At the r2SCAN with HSE06 band edges level, a Ru substitutional on Hf in m-hafnium dioxide (remark: less sure for a partly filled d or f shell; the host's gap may be too narrow) shows an E(1-/2-) - E_VBM of 3.99 eV, an E_CBM - E(1-/2-) of 1.69 eV, an E(2-/4-) - E_VBM of 5.02 eV and an E_CBM - E(2-/4-) of 0.66 eV.
According to r2SCAN with HSE06 band edges + a polaron self-interaction correction, a Sc substitutional on Al in wurtzite aluminium nitride [P6₃mc] (remark: less sure for a partly filled d or f shell; the host's gap may be too narrow) has an E(1+/0) - E_VBM of 0.14 eV and an E_CBM - E(1+/0) of 5.46 eV.
At the r2SCAN level, a P substitutional on N in beta-trisilicon tetranitride (ground-state structure at each charge state q) (remark: its two charges lie on unlike sites or axes; not checked against measurements) shows an E(2+/0) - E_VBM of 0.95 eV, a rate of change with pressure of E_T − E_V for the (+2/0) level of -5 meV/GPa and a d[E_C − ε(+2/0)]/dP of 19 meV/GPa.
According to HSE06, a Pd substitutional on Mg in magnesia [Fm3̄m] (remark: less sure for a partly filled d or f shell; the host's gap may be too narrow) has an E(1-/2-) - E_VBM of 5.87 eV and an E_CBM - E(1-/2-) of 0.67 eV.
At the rev-vdW-DF2 level, the inner-site O_N defect in an isolated MoSi₂N₄ monolayer (remark: depends on the cell's size; such values missed their lab check) shows an E(0/1-) - E_VBM of 1.87 eV, an E_CBM - E(0/1-) of -0.11 eV and a charge-state transition energy E(0/-1) on the absolute vacuum scale of -3.71 eV.
According to DD-r2SCAN, Cu on a lattice site in α-germanium (spin magnetic moments of 1 and 2 μB in charge states 0 and -1, respectively) (remark: the spin is unsure; depends on the cell's size) has an E(0/1-) - E_VBM of 0.15 eV and an E_CBM - E(0/1-) of 0.55 eV. When Ge (Fd-3m) is measured, the defect level above the valence band is 0.04 eV (for Cu, acceptor) and the defect level below the conduction band is 0.26 eV (for Cu, acceptor).
According to r2SCAN with HSE06 band edges + a hydrogenic model with r2SCAN's band mass, a Nb substitutional on Ti in cubic strontium titanium oxide [Pm3̄m] (remark: less sure for a partly filled d or f shell; the host's gap is unsure; this method missed its lab check) has an E(1+/0) - E_VBM of 3.33 eV and an E_CBM - E(1+/0) of 0.00 eV.
At the r2SCAN with HSE06 band edges + a hydrogenic model with r2SCAN's band mass level, a Ta interstitial defect in rutile stannic oxide [P4₂/mnm] (remark: a lower state may be missing; spin-orbit coupling matters here, and is left out; less sure for a partly filled d or f shell; the host's gap may be too narrow) shows an E(2+/1+) - E_VBM of 2.75 eV, an E_CBM - E(2+/1+) of 0.10 eV, an E(1+/0) - E_VBM of 2.83 eV and an E_CBM - E(1+/0) of 0.02 eV.
At the HSE06 level, a B interstitial defect in t-zirconium oxide (remark: a lower state may be missing; the host's gap may be too narrow; this method missed its lab check) shows an E(3+/1-) - E_VBM of 4.93 eV and an E_CBM - E(3+/1-) of 0.81 eV.
At the HISS level, a P substitutional on Ga in zinc-blende gallium(III) arsenide [F4̄3m] (net spin moment: 1 μB for charge +1, 0 μB for charge 0, metastable defect configuration for charge 0) (remark: the same atoms are lower as another defect; this method missed its lab check) shows an E(1+/0) - E_VBM of 1.23 eV and an E_CBM - E(1+/0) of 0.49 eV.
According to DD-RSH-CAM, an As substitutional on Hf in ordered Hf₀.₅Zr₀.₅O₂ [P1̄] (chemically ordered alloy) (remark: this method missed its lab check) has an E(1+/1-) - E_VBM of 3.06 eV and an E_CBM - E(1+/1-) of 3.46 eV.
At the HSE06 level, Mg on Y's site in YAl3N4 [Cm] (an ordered alloy) (remark: a charge may not be stable; the host's gap may be too narrow; not checked against measurements) shows an E(1+/0) - E_VBM of 0.74 eV, an E_CBM - E(1+/0) of 3.00 eV, an E(0/1-) - E_VBM of 0.97 eV and an E_CBM - E(0/1-) of 2.77 eV.